{"compound": "monoclinic lutetium(III) oxide", "system": "(1 0 0) surface plane, film 4.5 angstroms in thickness", "method": "DFT (r2SCAN)", "electron affinity [eV]": 2.06, "measured": "Lu2O3 (Ia-3): electron affinity = 2 eV"}
{"compound": "tetragonal SrScPt₂Zn", "space_group": "I-4m2, no. 119", "system": "neutral O interstitial defect, 25-atom cell, chemical potentials of the pure elements", "method": "DFT (PBEsol)", "formation energy [eV]": -2.97}
{"compound": "FeMoO4", "space_group": "F-43m", "system": "W substituting for Mo, 1 in 4", "method": "vdW-DF-C09", "density of states within about 0.4 eV of the Fermi level [states/eV per atom]": 0.385, "spin polarisation near the Fermi level [%]": -100, "net spin moment of the cell [μB]": 16, "largest spin moment on one atom [μB]": 3.498}
{"compound": "Rh4NiSi2", "space_group": "R-3m", "system": "(0001) surface, 13.1 Å film", "method": "r2SCAN+rVV10", "net magnetic moment [μB/atom]": 0.21}